Computed values

Bismuth replacing zirconium in orthorhombic PbZrO3 was studied in HSE (remark: a further charge may be stable; this method missed its lab check), where its highest stable charge state equals 1 e and its lowest stable charge state equals -3 e. An interstitial gold atom in c-BAs was studied in r2SCAN with HSE06 band edges (remark: a lower state may be missing), where its highest stable charge state equals 1 e and its lowest stable charge state equals -1 e. Interstitial C in BiSbTe3 (P2/m) (an ordered alloy) was studied in DD-RSH-CAM (remark: a lower state may be missing; a further charge may be stable; this method missed its lab check), where its highest stable charge state equals 0.00 e and its lowest stable charge state equals -2 e. Within r2SCAN with HSE06 band edges, nickel replacing gallium in cubic ordered Ga0.25Al0.75P (P-43m, #215) (ordered alloy) (remark: this method missed its lab check) is found to have a highest stable charge state of 0.00 e. Within r2SCAN with HSE06 band edges, selenium replacing oxygen in tetragonal BaTiO3 (lattice site of multiplicity 1 and Wyckoff letter b, bonded to 2 Ti, bond lengths averaging 2.05 Å) (remark: the perfect host is probably unstable at 0 K; a further charge may be stable) is found to have a highest stable charge state of 4 e and a lowest stable charge state of 0.00 e. Calcium replacing yttrium in rhombohedral YOF was studied in DD-RSH-CAM (remark: the carriers may be the host's own; a charge may not be stable; a further charge may be stable; this method missed its lab check), where its highest stable charge state equals 2 e. Rhenium replacing beryllium in α-BeO was studied in r2SCAN with HSE06 band edges (remark: a further charge may be stable; the carriers may be the host's own; a charge may not be stable), where its highest stable charge state equals 4 e. Lead replacing antimony in rhombohedral Sb2Te3 was studied in HSE (remark: this method missed its lab check), where its highest stable charge state equals 0.00 e and its lowest stable charge state equals -1 e. Bismuth replacing sulfur in stibnite Sb2S3 (4c site, 3-fold coordinated by antimony, average site–Sb distance 2.75 Å) was studied in HSE (remark: a charge may not be stable; not checked against measurements), where its highest stable charge state equals 7 e. Within r2SCAN with HSE06 band edges, interstitial K in YAl3N4 (Cm) (an ordered alloy) (remark: a lower state may be missing; a further charge may be stable) is found to have a highest stable charge state of 1 e and a lowest stable charge state of 0.00 e. Fe on Mg's site in MgZnO2 (Pmc21) (an ordered alloy) was studied in r2SCAN with HSE06 band edges (remark: this method missed its lab check), where its highest stable charge state equals 1 e and its lowest stable charge state equals 0.00 e. Within HSE, tantalum replacing cadmium in cubic CdTe (remark: a charge may not be stable; a further charge may be stable) is found to have a highest stable charge state of 3 e. Iridium replacing gallium in zinc-blende GaSb (F-43m, #216) was studied in r2SCAN+rVV10 with HSE06 band edges, where its highest stable charge state equals 1 e and its lowest stable charge state equals -1 e. Ruthenium replacing bismuth in rhombohedral Bi2Te3 was studied in HSE (remark: this method missed its lab check), where its highest stable charge state equals 0.00 e and its lowest stable charge state equals -1 e. Within r2SCAN+rVV10 with HSE06 band edges, iodine replacing arsenic in cubic ordered In0.75Al0.25As (P-43m, #215) (ordered alloy) is found to have a highest stable charge state of 2 e and a lowest stable charge state of 0.00 e. Within DD-RSH-CAM, copper replacing aluminum in zinc-blende AlSb (remark: this method missed its lab check) is found to have a highest stable charge state of 0.00 e and a lowest stable charge state of -2 e.